First-principles data

r2SCAN+rVV10 predicts that C18H38N4O7 (C2, monoclinic) has a gap slope with pressure of 8.3 meV/GPa, a computed gap slope with log volume of -0.10 eV, a computed least direct gap slope with log volume of 0.05 eV and a hydrostatic bulk modulus of 12.6 GPa. DFT-r2SCAN predicts that Na2MgCl4 (Pbam, orthorhombic) has a gap slope with pressure of 124 meV/GPa, a computed gap slope with log volume of -3.70 eV, a computed least direct gap slope with log volume of -3.76 eV and a hydrostatic bulk modulus of 29.9 GPa.